Calculated properties

| compound | space group | system | theory | volume [Å^3/atom] |
|---|---|---|---|---|
| Zn2Cd4Se5Te | P3m1, #156 | external pressure of 0.5 GPa | HSE06 hybrid DFT | 27.7 |
| Cr3V2 | I4/mmm, #139 | (110) plane strained biaxially by -0.5% | r2SCAN meta-GGA | 11.9 |
| CoPt3Al4 | R3 | at 4.5 GPa | PET-OMat-S (machine-learned potential) | 13.9 |
| ordered PbGe0.25Sn0.75 | Cmm2, #35 | +1.2% axial strain in the [001] direction | HSE06 hybrid DFT | 36.8 |
| Pt3HfS8 | P-3m1, #164 | (0001) plane strained biaxially by +3% | rVV10 | 20.5 |
| Tb2LaK3S6 | C2/m, #12 | - | DFT (PBEsol) | 26.2 |
| ordered HgSe0.2Te0.8 | I-4m2, #119 | - | r2SCAN meta-GGA | 34.3 |
| CSi5 | Cmc21 | - | PET-OMAD-S (machine-learned potential) | 17.7 |